GGA-PBEsol run on cubic trinickel aluminide in Pm-3m, Al lattice sites left vacant at random, 48% Al-site defects, equivalent to 12.0 in every 100 lattice sites, spins initialized ferromagnetically (remark: the lattice partly rebuilt itself on relaxing; a cell changed shape, which a film might not allow) finished: RMS atomic displacement from lattice sites = 1.15 Å, largest principal strain against the perfect crystal at equal volume, in any cell, uncertain by up to 2 points = 17.5 %
GGA-PBEsol run on tetragonal titanium monoaluminide in P4/mmm, randomly distributed O interstitials, defect-to-lattice-site ratio 5.9:100 finished: RMS atomic displacement from lattice sites = 0.09 Å, largest principal strain against the perfect crystal at equal volume, in any cell, uncertain by up to 2 points = 0.4 %, average number of aluminum atoms coordinating an interstitial = 1.2, average number of titanium atoms coordinating an interstitial = 4
GGA-PBEsol run on cubic molybdenum in Im-3m, randomly distributed substitutional F on Mo sites, defect-to-lattice-site ratio 12.0:100 (remark: the lattice partly rebuilt itself on relaxing) finished: RMS atomic displacement from lattice sites = 0.42 Å, largest principal strain against the perfect crystal at equal volume, in any cell, uncertain by up to 2 points = 0.8 %
GGA-PBEsol run on cubic scandium trialuminide in Pm-3m, randomly distributed substitutional Zn on Al sites, Al-site fraction 4%, overall site fraction 2.9/100 finished: RMS atomic displacement from lattice sites = 0.01 Å, largest principal strain against the perfect crystal at equal volume, in any cell, uncertain by up to 2 points = 0.1 %
GGA-PBEsol run on HfN in Fm-3m, randomly placed Cu atoms on Hf sites, 12.0 per 100 lattice sites, or 24% of the Hf sites (remark: the lattice partly rebuilt itself on relaxing; not fully relaxed) finished: RMS atomic displacement from lattice sites = 0.34 Å, largest principal strain against the perfect crystal at equal volume, in any cell, uncertain by up to 2 points = 0.8 %
GGA-PBEsol run on NiAl in Pm-3m, randomly placed Cu atoms on Ni sites, 25.0 per 100 lattice sites, or 50% of the Ni sites finished: RMS atomic displacement from lattice sites = 0.05 Å, largest principal strain against the perfect crystal at equal volume, in any cell, uncertain by up to 2 points = 0.3 %
GGA-PBEsol run on cubic elemental rhodium in Fm-3m, randomly distributed substitutional Hf on Rh sites, defect-to-lattice-site ratio 12.0:100 finished: RMS atomic displacement from lattice sites = 0.08 Å, largest principal strain against the perfect crystal at equal volume, in any cell, uncertain by up to 2 points = 0.2 %